Calculated properties

Calculations on a neutral vacant gallium site in Mg3PdGa2Al3 [P31m, No. 157] (27-atom cell) with rSCAN yield a density of states within about 0.4 eV of the Fermi level of 0.349 states/eV per atom. Calculations on MgCuO2 [P4/mmm, No. 123] with WC yield a density of states within about 0.4 eV of the Fermi level of 0.344 states/eV per atom. Calculations on a neutral vacant germanium site in BaMg2AgGe [I4mm, No. 107] (25-atom cell) with vdW-DF3-opt2 yield a density of states within about 0.4 eV of the Fermi level of 0.489 states/eV per atom. With TM, we obtain for a substitutional gold impurity at the iron site in Heusler MnFe2Si (1 in 16) a density of states within about 0.4 eV of the Fermi level of 0.742 states/eV per atom, a spin polarisation near the Fermi level of 84.19 %, a net spin moment of the cell of 27 μB and a largest spin moment on one atom of 2.563 μB. With HSE06, we obtain for HfTa3C3 [R3m, No. 160] a density of states within about 0.4 eV of the Fermi level of 0.320 states/eV per atom. With vdW-DF2, we obtain for Ta substituting for V in VMo2CrN4 [P3m1] (1 in 4) a density of states within about 0.4 eV of the Fermi level of 0.430 states/eV per atom, a net spin moment of the cell of 0.003 μB and a largest spin moment on one atom of 0.001 μB. With HISS+SOC, we obtain for Hf5TaW2C8 [P2/m, No. 10] a density of states within about 0.4 eV of the Fermi level of 0.195 states/eV per atom. Calculations on Si substituting for Al in Sr2PdZnAl6 [R-3] (1 in 24) with r²SCAN+SOC yield a density of states within about 0.4 eV of the Fermi level of 0.277 states/eV per atom. Calculations on a neutral N vacancy in La3N2S [P-3m1] (24-atom cell) with HSE12s yield a density of states within about 0.4 eV of the Fermi level of 0.313 states/eV per atom. With HSE12s, we obtain for a substitutional phosphorus impurity at the carbon site (site 2 of 4) in Hf5Ti2C7 [C2/m, No. 12] (1 in 21) a density of states within about 0.4 eV of the Fermi level of 0.098 states/eV per atom. With PBEsol, we obtain for Co substituting for Zn in MgZnSn [Cmc21] (1 in 8) (remark: doubtful: it relaxed to a cell whose proportions differ from the given one's by over 8%) a density of states within about 0.4 eV of the Fermi level of 0.323 states/eV per atom. With r²SCAN+D3(BJ)-ATM, we obtain for neutral molybdenum on the rhodium site (next to 2 Mo and 10 Rh) in MoRh7 [Fm-3m, No. 225] (32-atom cell) a density of states within about 0.4 eV of the Fermi level of 1.035 states/eV per atom. Calculations on PtTa2Te3Se3 [Cm, No. 8] with r2SCAN yield a density of states within about 0.4 eV of the Fermi level of 0.216 states/eV per atom. Calculations on Ag7Al3 [P1, No. 1] with LDA yield a density of states within about 0.4 eV of the Fermi level of 0.262 states/eV per atom. With HSE06, we obtain for In substituting for Sb in Zr6VSb2 [P31m] (1 in 6) a density of states within about 0.4 eV of the Fermi level of 0.633 states/eV per atom. Calculations on a neutral Y vacancy in YAuSi [P63mc] (24-atom cell) with r2SCAN yield a density of states within about 0.4 eV of the Fermi level of 0.404 states/eV per atom. With r2SCAN, we obtain for C15 LuRh2 [Fd-3m, No. 227] a density of states within about 0.4 eV of the Fermi level of 0.676 states/eV per atom. With HSE06, we obtain for a neutral Ti vacancy in Ti3Cu2O [P4132] (24-atom cell) a density of states within about 0.4 eV of the Fermi level of 0.619 states/eV per atom. With PBEsol, we obtain for RhPtCuAl [F-43m, No. 216] a density of states within about 0.4 eV of the Fermi level of 0.432 states/eV per atom. Calculations on Mn3PtN [P-4m2] with r²SCAN+rVV10 yield a density of states within about 0.4 eV of the Fermi level of 0.424 states/eV per atom and a largest spin moment on one atom of 3.417 μB. With HSE06, we obtain for a substitutional bromine impurity at the tellurium site (site 5 of 10) in Ta4WTe10 [Cm, No. 8] (1 in 30) a density of states within about 0.4 eV of the Fermi level of 0.474 states/eV per atom. Calculations on Fe substituting for Ni (site 3 of 4) in Pt3Ni4 [R3m] (25% Fe) with r2SCAN yield a density of states within about 0.4 eV of the Fermi level of 0.879 states/eV per atom, a spin polarisation near the Fermi level of -55.61 %, a net spin moment of the cell of 6.246 μB and a largest spin moment on one atom of 3.051 μB. Calculations on a neutral C interstitial in NbIr2Rh [P4/mmm] (32-atom cell) with r2SCAN yield a density of states within about 0.4 eV of the Fermi level of 0.441 states/eV per atom. With HSE06, we obtain for Zr substituting for Ni (8-fold site) in Ti3Ni4 [R-3] (12.5% Zr) a density of states within about 0.4 eV of the Fermi level of 0.682 states/eV per atom. With r2SCAN, we obtain for a neutral vacant silicon site (site 5 of 9) in SnSi3 [P3m1, No. 156] (48-atom cell) a density of states within about 0.4 eV of the Fermi level of 0.120 states/eV per atom. With PBEsol, we obtain for a substitutional cadmium impurity at the chromium site in Cu2Cr3TaS8 [R-3m, No. 166] (1 in 6) (remark: not the ground state) a density of states within about 0.4 eV of the Fermi level of 0.356 states/eV per atom, a spin polarisation near the Fermi level of 46.94 %, a net spin moment of the cell of 13.74 μB and a largest spin moment on one atom of 2.611 μB. With LDA, we obtain for CrTi2ZrN4 [P4/mmm, No. 123] a density of states within about 0.4 eV of the Fermi level of 0.462 states/eV per atom, a spin polarisation near the Fermi level of 6.99 % and a largest spin moment on one atom of 2.244 μB. Calculations on a neutral vacant barium site (next to 12 Ag and 6 Au) in Ba2Au5Ag5 [Pmmm, No. 47] (24-atom cell) with PBEsol yield a density of states within about 0.4 eV of the Fermi level of 0.324 states/eV per atom. With HSE06, we obtain for RuCo3CuAl3 [P4mm, No. 99] a density of states within about 0.4 eV of the Fermi level of 0.299 states/eV per atom, a spin polarisation near the Fermi level of -15.13 % and a largest spin moment on one atom of 2.173 μB. With HSE06, we obtain for PdNiGe [P31m] a density of states within about 0.4 eV of the Fermi level of 0.204 states/eV per atom. Calculations on a neutral Zn-on-Pt antisite in SrPtCuZn [R3m] (32-atom cell) with r²SCAN+SOC yield a density of states within about 0.4 eV of the Fermi level of 0.370 states/eV per atom. Calculations on Pd2AgZn [Fm-3m, No. 225] with PBEsol yield a density of states within about 0.4 eV of the Fermi level of 0.229 states/eV per atom.